hexagonal La₂O₃ (P-3m1), V_{La}-V_{O} complex, q = -2, S = 1/2, 4-fold coordinated O site with a mean La–O distance of 2.39 Å, approximate Cs symmetry by HSE → total spin population on the La atoms 0.69 electrons, total spin population on the O atoms 0.32 electrons